InGaZnO4 (amorphous), O atom (neighbours Zn at 1.88 Å (which has 4 O), Zn at 1.90 Å (4 O), In at 2.00 Å (5 O)), defect-free, quenched sample 7, 1 eV broadening, energy scale calibrated to ZnO's measured peak / LAK with a full core hole on r2SCAN geometries (remark: such values missed their lab check; a learned potential made the glass) / O K-edge absorption threshold (taken at a cross-section of 0.25 Mb): 531.54 eV / center of gravity of the O K-edge absorption from 528 to 548 eV: 538.66 eV / E_peak (O K-edge XAS, peak 1 of 3): 536.0 eV / O K-edge XAS peak position (peak 2 of 3): 539.1 eV / E_peak (O K-edge absorption, peak 3 of 3): 547.0 eV